First-principles data

Compound; Symmetry; System; Functional; Remark; Specific surface energy [J/m^2]
LiTl2In3F12; No. 14; (012)-oriented surface; r2SCAN+rVV10; perhaps lowered by a distortion; 0.52
Ge2TeI2; R-3m; (01-18) surface; r2SCAN+rVV10; -; 0.22
B5AsP4; No. 82; (321)-oriented surface; r2SCAN+rVV10; may be polar; 2.41
Ba6Ti5OS15; No. 20; (010)-oriented surface; r2SCAN; -; 0.45